Crystal & System & Functional & Remark & Result \\
\hline
a free-standing (110) film of 8 cation layers cut from monoclinic (P21/c) HfO2 & with 1 HCl taken up on each face per 38 Å² cell & one-shot HSE06 on r²SCAN+rVV10 orbitals and geometries & not checked against measurements; sensitive to the arrangement of H; the k-mesh can miss a band edge & ionisation energy (mean of both faces) 8.79 eV; electron affinity (mean of both faces) 3.03 eV; computed band gap (counting any surface states) 5.76 eV \\
antipolar o-ZrO$_2$ (011) film (Pbca, freestanding, 8 cation layers thick) & Miller indices referred to a 10.1 × 5.3 × 5.1 Å cell, clean surface & r²SCAN+rVV10 & not checked against measurements; the k-mesh can miss a band edge & ionisation energy (mean of both faces) 6.64 eV; electron affinity (mean of both faces) 2.49 eV; computed band gap (counting any surface states) 4.15 eV \\
antipolar o-Hf$_{0.5}$Zr$_{0.5}$O$_2$ (100) film (Pbca, freestanding, 3 cation layers thick) & indices based on a 10.0 × 5.2 × 5.1 Å unit cell, layered Hf/Zr ordering, bare surfaces & one-shot HSE06 on r²SCAN+rVV10 orbitals and geometries & this method missed its lab check; it may have no barrier to the lower form; only metastable; the k-mesh can miss a band edge & ionisation energy (from the bulk band edge, face with the higher vacuum level) 8.70 eV; ionisation energy (from the bulk band edge, face with the lower vacuum level) 8.49 eV \\